At the r²SCAN level, a selenium-on-sulfur substitution in cubic AgS4Zr2 [#227] (1 of 32 replaced) shows a substitution energy of 0.47 eV.
At the v2-sregTM level, the (11-20) surface of Pt3Ag [R-3m] (4.1 Å film) shows a theoretical bandgap energy of 0.00 eV.
According to r2SCAN+D3(BJ), an antimony-on-tellurium substitution (site 3 of 3) in 1T'-tantalum ditelluride [#12] (1 of 18 replaced) has a near-Fermi-level density of states (DOS, window half-width ≈ 0.4 eV) of 0.395 states/eV per atom.
According to GGA-PBEsol, the neutral fluorine vacancy (site 3 of 3) in orthorhombic F7FrY2 [#65] (supercell of 30 atoms) has a total magnetization of the cell of 1 μ_B and a largest single-site spin moment (m_max) of 0.066 μ_B.
According to r²SCAN, the (100) surface plane of tetragonal InLa2Pd2 [#127] (7.8 Å slab) has an E_vac − EF of 2.69 eV.
According to GGA-PBEsol, a strontium-on-zirconium substitution in tetragonal Co2Si2Zr [#139] (1 of 5 replaced) has a near-Fermi-level density of states (DOS, window half-width ≈ 0.4 eV) of 0.579 states/eV per atom.
At the r²SCAN level, the (11-20) surface plane of rhombohedral PdPtSi4 [#166] (4.1 Å slab) shows an E_surf of 1.06 J/m^2.
At the GGA-PBEsol level, a ruthenium-on-cobalt substitution (next to 2 Co, 4 Fe and 6 Pd) in tetragonal Co3Fe2Pd3 [#115] (1 of 12 replaced) shows a near-Fermi-level density of states (DOS, window half-width ≈ 0.4 eV) of 0.914 states/eV per atom, a spin polarization P close to the Fermi level of -41.42 %, a total magnetization of the cell of 45.89 μ_B and a largest single-site spin moment (m_max) of 3.059 μ_B.
At the HISS level, the (010) surface plane of monoclinic Ba3MoO6 [#12] (9.1 Å slab) (remark: doubtful: it includes the strain energy of another functional's geometry) shows an E_surf of 0.86 J/m^2.
According to PET-OMat-S (machine-learned potential), a chlorine-on-sulfur substitution (site 3 of 4) in monoclinic Pb4S4Se3Sn3 [#8] (1 of 12 replaced) has a substitution energy of -0.75 eV.
At the r²SCAN level, W substituting for Y (6-fold site) in Y2VO5 [C2/c] (1 in 8) shows a unit cell dimension a of 15.05 Å, a unit-cell edge length b of 6.731 Å, a length of lattice vector c of 10.14 Å, an average distance from the dopant site to its 6 nearest neighbors of 2.021 Å and a ΔV_atom/V_atom of -2.874 %.
According to GGA-PBEsol, triclinic AlAs2GaInN [#1] has a theoretical bandgap energy of 0.00 eV.
According to GGA-PBEsol, a neutral carbon interstitial in tetragonal ordered MgRh2Sn0.5Ge0.5 [#123] (supercell of 32 atoms) has a near-Fermi-level density of states (DOS, window half-width ≈ 0.4 eV) of 0.456 states/eV per atom.
At the HSE level, the (110) surface plane of cubic MnRh2Zr [#225] (4.4 Å slab) shows an E_vac − EF of 3.97 eV.
According to GGA-PBEsol, trigonal C3MoSiTi [#156] has a near-Fermi-level density of states (DOS, window half-width ≈ 0.4 eV) of 0.238 states/eV per atom.
At the GGA-PBEsol level, the (010) surface plane of orthorhombic Cd2SeTe2Zn [#36] (11.4 Å slab) shows an ionization potential of 5.36 eV.
At the r²SCAN level, Hf3Ti2TaN6 [C2/m] shows an atomic volume of 10.8 Å3/atom.
According to PBEsol+DMFT, a neutral Ir vacancy (site 3 of 4) in Nb2CrIr9 [P4/mmm] (48-atom cell) has a highest long-lived on-site d-electron moment in the paramagnetic (PM) phase of 1.404 μ_B and an instantaneous d-shell moment (maximum over sites) of 2.463 μ_B.
According to r²SCAN, a neutral lithium interstitial in orthorhombic AsGa3Sb2 [#25] (24-atom supercell, referenced to the pure elements) (remark: doubtful) has a formation energy E_f of -0.05 eV.
At the r²SCAN level, a neutral hydrogen interstitial in monoclinic AlAs3In5Sb3 [#6] (supercell of 24 atoms) shows a maximum atomic displacement in the host lattice of 0.626 Å.
At the MACE-MPA-0 (machine-learned potential) level, monoclinic Al6Co2Cu3Ni [#6] shows an atomic volume of 12.4 Å3/atom.
At the GGA-PBEsol level, a rhenium-on-tantalum substitution in cubic perovskite potassium tantalate (1 of 7 replaced) (remark: doubtful: the moment doesn't fit the electron count, so bands are partly filled on this k-mesh) shows a total magnetization of the cell of 1.73 μ_B and a largest single-site spin moment (m_max) of 1.001 μ_B.
At the MACE-MPA-0 (machine-learned potential) level, an arsenic-on-germanium substitution (site 2 of 4) in orthorhombic Ge3Nb3Sc2 [#38] (1 of 12 replaced) shows a substitution energy of -0.16 eV.
According to LDA, Zr3MoVRuSi3 [Pm] (remark: doubtful: it includes the strain energy of another functional's geometry) has a ΔH_mix relative to Zr3MoRu2Si3 (Amm2) and Zr3MoV2Si3 (Amm2) of 19.26 meV per atom.
At the r²SCAN level, L12 Ni3Fe [Pm-3m] shows a near-Fermi-level density of states (DOS, window half-width ≈ 0.4 eV) of 0.619 states/eV per atom, a spin polarization P close to the Fermi level of -59.90 % and a largest single-site spin moment (m_max) of 3.136 μ_B. As measured, Ni3Fe (Pm-3m) has an ordered moment of 2.99 μB (Cu3Au type, for Fe, ordered state).
According to GGA-PBEsol, the (110) surface plane of tetragonal Cd2OSe [#122] (3.9 Å slab) has an E_surf of 0.37 J/m^2.
According to HSEsol+SOC, the (010) surface of MgCdZnTe3 [Imm2] (8.9 Å film) (remark: doubtful: it includes the strain energy of another functional's geometry) has an E_surf of 0.32 J/m^2.
At the r²SCAN level, the (10-10) surface plane of hexagonal diiron silicide [#189] (16.7 Å slab) shows a theoretical bandgap energy of 0.00 eV.
At the HSE06+D3 level, monoclinic Cl4LiTl [#12] shows an electron effective mass m* of 0.55 mₑ.
At the r²SCAN level, neutral antisite germanium on the titanium sublattice (11-fold site) in tetragonal Ge2SbTi5 [#140] (supercell of 32 atoms) shows a near-Fermi-level density of states (DOS, window half-width ≈ 0.4 eV) of 0.863 states/eV per atom.
At the LDA level, the (110) surface plane of tetragonal CoGe2Ir [#123] (8.2 Å slab) shows a theoretical bandgap energy of 0.00 eV.
According to r2SCAN+D3(BJ)-ATM+SOC, the (10-10) surface plane of trigonal Cu2Pt [#164] (4.6 Å slab) has a near-Fermi-level density of states (DOS, window half-width ≈ 0.2 eV) of 0.535 states/eV per atom.